First-principles data

1. wz-ZnO:Na,Y with 16.7% Na and 16.7% Y as percentages of all cation sites, σ = 0, single SQS configuration, Zn₃₂Na₈Y₈O₄₈: DFT-r2SCAN (remark: not checked against measurements) lattice constant a 3.403 Å, lattice constant c 5.173 Å
2. rutile-structured TiO₂ with 2 gallium substituted for titanium and 1 missing oxygen atom per 8 formula units, (110) layer lattice-matched by strain to RuO₂, lowest in energy of the arrangements tried, space group P1, parent rutile cell axes with a ≤ b: r2SCAN+rVV10 (remark: not checked against measurements; for one orientation of the dopants; the film keeps a shear from its dopants' order) lattice constant a 4.485 Å, lattice constant b 4.497 Å, lattice constant c 3.106 Å
3. perovskite-type BaTiO₃ in which yttrium replaces 2 of the barium atoms and aluminum replaces 2 of the titanium atoms in 8 formula units, SG Cm, 1 SQS, stress = 0, pseudocubic a ≤ b ≤ c: DFT-PBEsol (remark: not checked against measurements; its symmetry isn't settled) lattice constant a 3.896 Å, lattice constant b 3.896 Å, lattice constant c 3.992 Å, volume per formula unit 60.60 Å³, mean bond angle at the anions that join octahedra 171.8 degrees, largest deviation of a cell angle from 90° 0.3 degrees
4. polar orthorhombic Hf₀.₇₅Zr₀.₂₅O₂ (space group 29) with cation-site Y at 12.5% and compensating O vacancies on 3.12% of the O sublattice, σ = 0, single SQS configuration, Hf₂₁Zr₇Y₄O₆₂: DFT-PBEsol lattice constant a 5.244 Å, lattice constant b 5.063 Å, lattice constant c 5.111 Å
5. cubic rocksalt (B1) AlN with boron and lanthanum substituting 4.17% and 4.17% of the cations, respectively, σ = 0, single SQS configuration, Al₄₄B₂La₂N₄₈: DFT-PBEsol (remark: not checked against measurements) lattice constant a 4.131 Å
6. zinc blende Zn₀.₆₇Mg₀.₃₃O doped with La on 8.33% of cation sites, charge-compensated by cation vacancies on 4.17% of cation sites, σ = 0, single SQS configuration, Zn₂₆Mg₁₆La₄O₄₈: DFT (LDA) (remark: not checked against measurements) lattice constant a 4.555 Å
7. Al₀.₇₅Sc₀.₂₅N, layered hexagonal, buckling suppressed by constraint, cation-site dopants Ca (8.33%) and Hf (8.33%), σ = 0, single SQS configuration, Al₂₈Sc₁₂Hf₄Ca₄N₄₈: DFT (LDA) (remark: not checked against measurements) lattice constant a 3.466 Å, lattice constant c 4.312 Å
8. zinc blende GaN with Li on 12.5% of the cation sites and Ta on 12.5% of the cation sites, stress-free, one quasi-random Ga36Li6Ta6N48 cell: DFT-r2SCAN (remark: not checked against measurements) lattice constant a 4.551 Å
9. AlN, layered hexagonal, buckling suppressed by constraint, cation-site dopants Zn (8.33%) and Ti (8.33%), εxx = εyy = -3% referred to the wurtzite phase's (0001) plane, one SQS realization, Al₄₀Zn₄Ti₄N₄₈: r2SCAN+rVV10 (remark: not checked against measurements) lattice constant a 3.043 Å, lattice constant c 4.666 Å